1. SbYZr(0 0 1) surface (I4/mmm): PET-MAD transition-state energy for splitting N2 by a learned potential, which relaxed the structures 2.94 eV, adsorption energy of whole N2 by a learned potential, which relaxed the structures -0.42 eV, energy of N2's fragments side by side by a learned potential, which relaxed the structures 1.31 eV
2. NaP4Ru6(10-11) surface (P-6m2): PET-MAD transition-state energy for splitting N2 by a learned potential, which relaxed the structures 0.36 eV, adsorption energy of whole N2 by a learned potential, which relaxed the structures -1.09 eV, energy of N2's fragments side by side by a learned potential, which relaxed the structures -0.28 eV
3. DyGe2Ni2(0 0 1) surface (I4/mmm): PET-MAD transition-state energy for splitting N2 by a learned potential, which relaxed the structures 0.69 eV, adsorption energy of whole N2 by a learned potential, which relaxed the structures -0.61 eV, energy of N2's fragments side by side by a learned potential, which relaxed the structures -0.66 eV
4. hexagonal HfPRu(11-21) surface: PET-MAD transition-state energy for splitting N2 by a learned potential, which relaxed the structures -0.32 eV, adsorption energy of whole N2 by a learned potential, which relaxed the structures -0.80 eV, energy of N2's fragments side by side by a learned potential, which relaxed the structures -2.18 eV
5. Mo4P5Tc(10-13) surface (P-6m2): PET-MAD transition-state energy for splitting N2 by a learned potential, which relaxed the structures 0.70 eV, adsorption energy of whole N2 by a learned potential, which relaxed the structures -1.31 eV, energy of N2's fragments side by side by a learned potential, which relaxed the structures -0.41 eV
6. ZrIrSn (P-62m), (11-21) surface: PET-MAD transition-state energy for splitting N2 by a learned potential, which relaxed the structures 0.30 eV, adsorption energy of whole N2 by a learned potential, which relaxed the structures -0.99 eV, energy of N2's fragments side by side by a learned potential, which relaxed the structures -1.27 eV
7. ThCr2Si2-type As2BaRh2(0 0 1) surface (I4/mmm): PET-MAD transition-state energy for splitting N2 by a learned potential, which relaxed the structures 3.75 eV, adsorption energy of whole N2 by a learned potential, which relaxed the structures -0.37 eV, energy of N2's fragments side by side by a learned potential, which relaxed the structures 2.05 eV
8. Ba2LiP(0001) surface (P63/mmc): PET-MAD transition-state energy for splitting N2 by a learned potential, which relaxed the structures 1.16 eV, adsorption energy of whole N2 by a learned potential, which relaxed the structures -1.04 eV, energy of N2's fragments side by side by a learned potential, which relaxed the structures 0.85 eV
9. CaRu3Rh3P4 (P-6m2), (10-11) surface: PET-MAD transition-state energy for splitting N2 by a learned potential, which relaxed the structures 1.93 eV, adsorption energy of whole N2 by a learned potential, which relaxed the structures -1.51 eV, energy of N2's fragments side by side by a learned potential, which relaxed the structures 0.72 eV
10. ErIr2Y(1 1 0) surface (Fm-3m): PET-MAD transition-state energy for splitting N2 by a learned potential, which relaxed the structures 1.40 eV, adsorption energy of whole N2 by a learned potential, which relaxed the structures -0.49 eV, energy of N2's fragments side by side by a learned potential, which relaxed the structures 0.83 eV
11. IrSnTh(11-21) surface (P-62m): PET-MAD transition-state energy for splitting N2 by a learned potential, which relaxed the structures 0.29 eV, adsorption energy of whole N2 by a learned potential, which relaxed the structures -0.72 eV, energy of N2's fragments side by side by a learned potential, which relaxed the structures -0.71 eV
12. TiRuP (P-62m), (11-21) surface: PET-MAD transition-state energy for splitting N2 by a learned potential, which relaxed the structures 0.13 eV, adsorption energy of whole N2 by a learned potential, which relaxed the structures -0.59 eV, energy of N2's fragments side by side by a learned potential, which relaxed the structures -1.53 eV
13. CaP2Ru2(0 0 1) surface (I4/mmm): PET-MAD transition-state energy for splitting N2 by a learned potential, which relaxed the structures 3.29 eV, adsorption energy of whole N2 by a learned potential, which relaxed the structures -0.41 eV, energy of N2's fragments side by side by a learned potential, which relaxed the structures 2.11 eV